DFT results

IrZnGa in P-62m, (10-10) slab, film thickness 14.4 Å; HSE; computed band gap: 0.00 eV
ZrAuGe2 in P4/nmm; GGA-PBEsol (remark: without LO-TO splitting); highest zone-center phonon frequency: 219 cm-1
Ir2CoNi in I-4m2, (100) slab, film thickness 3.6 Å; GGA-PBEsol; net magnetic moment: 0.73 μB/atom
In6AlAs4Sb3 in R3m, neutral In vacancy (site 1 of 6), 42-atom cell; HSE (remark: doubtful); net spin moment of the cell: 0.500 μB; largest spin moment on one atom: 0.274 μB
Ga2PAs, (110) slab, thickness ≈ 10 Å, N substituted for the outermost As; HISS (remark: doubtful: the cells may differ in a second way, such as a distortion that only some of them made, so their differences needn't come from the stated change); ionization energy: 5.12 eV
Co5Al in P-62m; TM (remark: doubtful: it includes the strain energy of another functional's geometry); formation energy: -0.11 eV/atom
ZrSe2 in R-3m; PET-MAD-S 1.6+D3(BJ) (machine-learned potential); volume: 25.9 Å³/atom
Ti3NbC2N2 in Cmmm, neutral N antisite on the C site, 32 atoms/cell; r2SCAN+SOC; density of states within about 0.4 eV of the Fermi level: 0.362 states/eV per atom
Cu4Zn4Al in I4/mmm, (100) slab, film thickness 7.8 Å; HSE (remark: doubtful); density of states within about 0.2 eV of the Fermi level: 0.347 states/eV per atom
Nb3SBr7 in P3m1; rVV10; volume: 25.8 Å³/atom
K3HfNb2O9 in P-3m1, neutral Nb self-interstitial, 30-atom supercell, referenced to the pure elements; rMS-RPBEl (remark: doubtful: it includes the strain energy of another functional's geometry); formation energy: 0.01 eV
VMo4Si3 in I4/mcm, (101) surface, 6.4 Å film; r²SCAN; mean distance to the nearest neighbour: 2.507 Å; distance between the film's outermost nuclei: 5.303 Å; shortest distance between two atoms: 2.412 Å
Pd4Au3 in Immm, (010) surface, 3.9 Å film; HISS (remark: doubtful: it includes the strain energy of another functional's geometry); surface energy: 1.34 J/m2
In5GaSe6 in P3m1, Pb atom occupying an In lattice site (site 2 of 5), 1 in every 20 substituted; BEEF-vdW (remark: doubtful: the moment doesn't fit the electron count, so bands are partly filled on this k-mesh); computed gap between filled and empty levels: 0.000 eV
Ag2Al3 in R-3m, neutral Al vacancy (next to 3 Ag and 9 Al), 35-atom cell; GGA-PBEsol; density of states within about 0.4 eV of the Fermi level: 0.349 states/eV per atom
Cr5Mn in Cmmm; DFT-LDA (remark: doubtful: it includes the strain energy of another functional's geometry); formation energy: 0.02 eV/atom